Q: What does PBE give for ordered SnSi$_{1.5}$Ge$_{0.5}$C$_{2}$ (P1, No. 1)?
A: The mean distance from Sn to its 3 nearest neighbours is 2.231 Å.

Task: estimate the SevenNet-l3i5 (machine-learned potential) result for a two-dimensional crystal of MoSeS.
Answer: formation energy -0.78 eV per atom

Q: What does HSE06 give for In2GaAs3 (Cm)?
A: The calculated band gap is 0.56 eV.

Q: What does PBEsol give for SrPbCuO3 (Imm2)?
A: The formation energy is -1.54 eV per atom.

Task: estimate the r²SCAN result for Mg2Zn5CdO8 (P1).
Answer: hole mass (harmonic mean over directions) 0.805 m_e and energy of mixing from MgZn3O4 and MgCd3O4 in the Cmc21 structure 13.12 meV/atom

Q: What does PBEsol give for As at the Ge position (As$_{Ge}$) in ordered TiSi$_{0.5}$Ge$_{0.5}$ (P$\bar{6}$m2, No. 187) (12.5% As) (remark: doubtful: the average over energy may be far from the value at the Fermi level itself, and can even change the other way)?
A: The density of states within about 0.4 eV of the Fermi level is 0.606 states/eV per atom.

Q: What does LDA give for the Si$_{2}$CN$_{4}$ (100) surface (Aea2, No. 41) (8.3 Å film)?
A: The ionization energy is 6.75 eV.

Q: What does PBEsol give for the ordered Ga$_{0.5}$Al$_{0.5}$Sb (010) surface (Cm, No. 8) (11.0 Å film)?
A: The work function is 4.40 eV.

Task: estimate the PBEsol result for the MnFe$_{6}$ (100) surface (C2/m, No. 12) (4.4 Å film).
Answer: work function 4.36 eV

Q: What does PBEsol give for the IrAl$_{3}$ (11$\bar{2}$0) surface (P6$_{3}$/mmc, No. 194) (8.6 Å film)?
A: The work function is 4.60 eV.

Task: estimate the LDA result for Ta substituting for Hf in D023 HfAl3 (I4/mmm) (25% Ta).
Answer: density of states within about 0.4 eV of the Fermi level 0.325 states/eV per atom

Task: estimate the LDA result for a neutral In interstitial (In$_{i}$) in ordered Ti$_{3}$In$_{0.5}$Al$_{0.5}$C (P4/mmm, No. 123) (30-atom cell) (remark: doubtful: the average over energy may be far from the value at the Fermi level itself, and can even change the other way).
Answer: density of states within about 0.4 eV of the Fermi level 0.661 states/eV per atom

Task: estimate the optB88-vdW result for a sheet of NbSSe (R3m) (2 layers) (remark: doubtful).
Answer: work function 5.89 eV

Q: What does PBE give for YSc$_{2}$N$_{3}$ (P$\bar{3}$m1, No. 164)?
A: The bulk modulus is 181 GPa.

Q: What does LAK give for C at the N position (C$_{N}$) (site 2 of 4) in ordered Ga$_{2.5}$Al$_{0.5}$N$_{2}$As (P3m1, No. 156) (1 in 12) (remark: doubtful: it includes the strain energy of another functional's geometry)?
A: The substitution energy is 0.86 eV.

Q: What does LDA give for MgCd2Zn3O6 (P3m1)?
A: The calculated gap between filled and empty levels is 0.170 eV.